First-principles data

| compound | system | functional | remark | result |
|---|---|---|---|---|
| otherwise H-covered Si(001)-2×1, with its top three layers of Ge | reaction Cl* + H* → HCl(g) (recombinative desorption; both atoms leave one Ge atom) with both atoms from the first of two neighbouring top atoms that aren't dimerised (GeH-Cl and GeH-H), 2.36 nm² surface cell | rev-vdW-DF2//r2SCAN+rVV10 | not checked against measurements | reaction energy (to the separated products) 1.09 eV; reaction energy (to the adsorbed products, before desorption) 0.91 eV; desorption energy of the gaseous product 0.18 eV |
| the aqueous cleavage of the Si-O bond of Si(OH)3-OHf(OH)3 (a cluster model of a silicate of Hf) by water (helped by H3PO4) | 3 further explicit waters, etchant at 1 mol/L, associative path | PBE0-D3(BJ)/SMD//B3LYP-D4 | this method missed its lab check; the metal has fewer neighbors than in many solids, so may react far more easily than its film; the metal may hold too few waters; forms with a further bridge, which can be much lower, were left out | Gibbs energy barrier at 25 °C (largest rise from the reactants or any minimum reached first) 86.2 kJ/mol; log10 of the Eyring rate per bond in s⁻¹ (25 °C, 1 mol/L of etchant) -2.3 |
| gas-phase ion-pair formation e⁻ + Co(acac)3 → Co(acac)2⁺ + acac⁻ + e⁻ | acac: acetylacetonato | B2GP-PLYP-D3(BJ)//ωB97X-D3(BJ) | not checked against measurements | thermochemical threshold energy at 0 K 6.65 eV |
| substitutional Zr on one Si site 2.5 Å below the Si-terminated (112) surface of tetragonal MoSi₂ | - | rev-vdW-DF2 | - | height of Zr above the clean surface's top atoms -2.38 Å; displacement of Zr from the lattice site 0.18 Å; distance from Zr to the nearest Si 2.65 Å; distance from Zr to the nearest Mo 2.71 Å; Bader charge of Zr 1.24 e; largest displacement of a host atom 0.44 Å |
| hydroxylated (1̄11) face of monoclinic-phase ZrO₂ bearing 4.5 bridging OH groups per square nanometer | C atom (in C6H5S; bonded to H and 2 C; one of 5 alike) of reacted PhSH (split into C6H5S (on Zr) and H (on O)), at a coverage of 0.75/nm² | r2SCAN+rVV10 | other products may be lower | bond length C-H 1.08 Å; bond length C-C 1.39 Å; height above the adsorbate-free surface's top heavy atom 2.2 Å |
| NO dissociation step (NO* → N* + O*) on PtSi(011) with Si termination in the b < a < c setting | - | r2SCAN+rVV10//rev-vdW-DF2 | not checked against measurements; the surface itself rearranges | reaction energy (each species adsorbed separately) -1.91 eV |
| freestanding (001)-oriented brookite (Pbca) TiO₂ film 6 cation layers thick | NH₃ adsorbed on both surfaces at 1 per 50 Å² each, indexed to lattice parameters 9.2, 5.4 and 5.1 Å | r2SCAN+rVV10 | - | energy change from the bare film (per NH3 taken up, negative if favorable) -1.287 eV |
| gas-phase dissociative electron attachment e⁻ + MoCp2(NH2)2 → MoCp2(NH2)⁻ + NH2 | - | B2GP-PLYP-D3(BJ)//ωB97X-D3(BJ) | not checked against measurements | thermochemical threshold energy at 0 K 1.44 eV |